Simulation summary

compound & space group & case & method & remark & result & measured \\
\hline
trigonal CuAgF6 & P312 & - & vdW-DF2 & - & formation energy -1.38 eV/atom & - \\
rhombohedral AlB6As7 & R3 & - & GGA-PBEsol & - & cell volume per atom 14.8 Å³/atom & - \\
monoclinic Nb2NiS4Se2 & C2/m & +2.4% [001]/[010] shear strain & r²SCAN+D3(BJ) & - & average nearest-neighbor distance 2.339 Å; shortest bond length from S to its first coordination sphere 2.172 Å; longest S bond length in the first coordination shell 2.598 Å & - \\
monoclinic Fe2Ca2Ge2N & C2/m & - & PBEsol+DMFT & - & largest screened d-shell local moment in the paramagnetic phase 0.284 Bohr magnetons; maximum short-time (τ = 0) d-shell moment 1.817 Bohr magnetons; mass enhancement m*/m 1.352 & - \\
C26H20N2O4Te4 & C2/c & - & DD-PBE0 & - & calculated band gap 1.66 eV & - \\
orthorhombic V2Mg3O8 & Cmce & - & MS-PBEl & doubtful & average electron effective mass 4.95 m_0 & - \\
rhombohedral Ga7P2As4Sb & R3m & pressurized to 4 GPa & TM & doubtful: the cell isn't fully relaxed & cell volume per atom 21.5 Å³/atom & - \\
trigonal AlGa3NAs3 & P3m1 & - & PET-OMat-S (machine-learned potential) & - & K0 70 GPa & - \\
tetragonal MnAu4S4 & I-42m & - & PBEsol+SOC & - & density of states within about 0.2 eV of the Fermi energy 0.520 states/eV per atom; highest spin magnetic moment among all atomic sites 3.709 Bohr magnetons; maximum absolute site-resolved orbital moment m_orb 0.060 Bohr magnetons & - \\
trigonal Sb2AlNAs2 & P-3m1 & - & GGA-PBEsol & - & density of states within about 0.2 eV of the Fermi energy 0.259 states/eV per atom; Hill-averaged shear modulus GH 35.11 GPa; E_VRH 94.23 GPa; elastic constant C11 146.8 GPa; elastic constant C12 87.10 GPa; elastic constant C13 69.96 GPa & - \\
triclinic Zn3P2O8 & P-1 & uniaxial strain ε = -2.25% along [010] & r²SCAN+D4 & - & calculated band gap 4.05 eV & - \\
monoclinic IrCd2O4 & P2/m & fixed Mn2IrO4 cell & vdW-DF-cx & - & density of states within about 0.2 eV of the Fermi energy 0.682 states/eV per atom; highest spin magnetic moment among all atomic sites 0.000 Bohr magnetons & - \\
monoclinic SnGeSTe & Pm & uniaxial strain ε = -1.5% along [010] & r²SCAN0 & - & calculated minimum direct energy gap 1.803 eV & - \\
monoclinic BiBaO3 & C2/m & pressurized to 6 GPa & HSE & - & a-axis lattice constant 10.45 Å; b-axis lattice constant 6.033 Å; lattice parameter c 6.112 Å; D_calc 8.341 g/cc; average nearest-neighbor distance 2.212 Å; shortest bond length from Bi to its first coordination sphere 2.084 Å & BiBaO3 (orthorhombic) at ambient pressure: density 7.88 g/cm³; BiBaO3 (perovskite, C2/m): a = 4.354 Å (pseudo-cubic cell parameter of monoclinic crystal, powder x-ray diffraction, on the paper's own axes) \\
Gd4BiSbN4 & P4/mmm & on the lattice of Gd4BiSbO4 & r²SCAN & - & elastic constant C44 17.39 GPa; highest spin magnetic moment among all atomic sites 6.842 Bohr magnetons & - \\
Al5As3Se3 & Pmm2 & at 1.5 GPa & GGA-PBEsol & - & average electron effective mass 0.30 m_0 & - \\